{"formula": "intermetallic Ag6Ga", "sg": "R-3m", "xc": "r2SCAN", "Re εr at 633 nm wavelength": -16, "imaginary permittivity ε″ at 633 nm": 4.7}
{"formula": "intermetallic Y3PtCu3", "sg": "Imm2", "xc": "r2SCAN", "Re εr at 633 nm wavelength": -9.0, "imaginary permittivity ε″ at 633 nm": 11}